Computed values

| Crystal | Case | Method | Result |
|---|---|---|---|
| activated complex in the gas-phase protolytic reaction between TaCl5 and CH3SH that yields Ta(CH3S)Cl4 and HCl | singlet path | ωB97X-D3(BJ) | r(Ta–Cl) for the bond being broken 2.72 Å; MBO of the breaking Ta–Cl bond 0.45; r(H–S) for the bond being broken 1.82 Å; MBO of the breaking H–S bond 0.28; forming Ta–S bond length 2.49 Å; forming-bond Ta-S Mayer BO 0.90 |
| intermediate complex in the ligand exchange Ta(CH3)2Cl3 + Al(CH3)3 → Ta(CH3)3Cl2 + Al(CH3)2Cl in the gas phase | singlet, with both the old and the new bonds | ωB97X-D3(BJ) | tantalum–chlorine distance for the bond that the reaction cleaves 2.66 Å; Ta-Cl MBO (bond broken on reaction) 0.45; aluminum–carbon distance for the bond that the reaction cleaves 2.15 Å; Al-C MBO (bond broken on reaction) 0.50; r(Ta–C) for the bond made in the reaction 2.37 Å; tantalum-carbon bond order from Mayer analysis for the bond that the reaction forms 0.69 |